Within PBE, an aluminum dopant on a hafnium site in ZrHfO<sub>4</sub> [I-4m2] (1 out of 5) is found to have a unit-cell edge length a of 3.996 angstrom, a cell length c of 10.56 angstrom, a mean dopant–neighbour distance over the 6 closest atoms of 1.954 angstrom and a relative change in mean atomic volume of -2.587 %.